Simulation summary

optB88-vdW//rev-vdW-DF2 gives the elementary step Ru(CH₂CHCHCH₂)(CO)₃* + O* → Ru(CH₂CHCHCH₂)(CO)₂* + CO₂* on Ru(0001) (remark: the same calculation in rev-vdW-DF2 missed its lab check; the saddle is only one stage's, and another may be higher; DFT didn't follow the whole path) an activation barrier with respect to the separately adsorbed reactants of 2.21 eV.